Simulation summary

Crystal	System	Theory	Remark	Passivation reaction energy (negative if exothermic) exchanging atoms with H2 molecules and F2 molecules, Fermi level at mid-gap of amorphous HfO2 [eV]	Energy of passivation by HF (exothermic if negative), Fermi level at gap centre of amorphous HfO2 [eV]
an O vacancy with added H and F near the interface of amorphous HfO2 on amorphous SiO2	0.3 Å into the amorphous HfO2 from interface 1	HISS	one site in one model; a lower structure may be missing; not checked against measurements	-4.92	-1.88